Computed values

When MgTi4Ag2Zn (R-3m) is calculated with vdW-DF2, the density of states within about 0.2 eV of the Fermi level is 1.096 states/eV per atom, the spin polarisation near the Fermi level is -24.39 % and the largest spin moment on one atom is 0.836 μB.

We ran optB88-vdW on Ir (-1.5% isotropic strain within the (110) plane) and found that its density of states within about 0.2 eV of the Fermi level is 0.953 states/eV per atom, its mean Fermi velocity is 7.676 10⁵ m/s, its energy relative to the unstrained cell is 14.88 meV/atom and its mean in-plane stress, positive in tension is -10.96 GPa.